First-principles data

r2SCAN+rVV10 run on cubic TaSrO3, (110) slab finished: surface formation energy = 1.30 J/m²
DFT-r2SCAN run on CuPdLaSi2 (#119), (103) slab finished: surface formation energy = 1.21 J/m²
DFT-r2SCAN run on IrNiZr (#74), (211) slab, NSP calculation finished: surface formation energy = 2.23 J/m²
DFT-r2SCAN run on AgLaF4 (#174), (10-10) slab finished: surface formation energy = 0.59 J/m²
DFT-r2SCAN run on Gd3Ni6Si2 (Im-3m), (110) surface finished: surface formation energy = 1.54 J/m²
DFT-r2SCAN run on Sn2Cu2Ca (#129), (112) slab finished: surface formation energy = 0.81 J/m²
DFT-r2SCAN run on NiNb2As (#11), (11-2) slab, NSP calculation finished: surface formation energy = 1.77 J/m²
r2SCAN+rVV10 run on GaSb15Br48 (#8), (010) slab finished: surface formation energy = 0.20 J/m²
r2SCAN+U run on MgFeTiP3O12 (#161), (10-14) slab finished: surface formation energy = 0.69 J/m²
DFT-r2SCAN run on FeNbSb half-Heusler, (111) slab, NSP calculation (remark: may be polar) finished: surface formation energy = 2.06 J/m²
DFT-r2SCAN run on Hg5Gd (#65), (001) slab finished: surface formation energy = 0.60 J/m²
DFT-r2SCAN run on Ca2ZnIrO6 (P21/c), (10-2) surface finished: surface formation energy = 1.15 J/m²